CoMn3Ni4 in P4/mmm
functional: PBEsol
remark: not the ground state
lowest optical phonon at the zone centre (negative if imaginary): 95.16 cm⁻¹

yttrium gallium nitride (Y4GaN5) in Immm, no. 71
functional: PBEsol
lowest optical phonon at the zone centre (negative if imaginary): -226.5 cm⁻¹

ordered Cd0.5Zn0.5S in Pmn2_1, no. 31
functional: Stillinger-Weber (force field)
lowest optical phonon at the zone centre (negative if imaginary): 92.25 cm⁻¹

L12 TiCo3 in Pm-3m, no. 221, biaxial ε∥ = -1.5%, (001) plane
functional: MACE-MPA-0 (machine-learned potential)
lowest optical phonon at the zone centre (negative if imaginary): 157.8 cm⁻¹